Calculated properties

1. wurtzite AlN alloyed with In and Y at 4.17% and 4.17% of the cation sites, respectively, cell and ions relaxed to zero stress, single Al44In2Y2N48 SQS cell: r2SCAN longitudinal acoustic velocity along c (open circuit) 10.21 km/s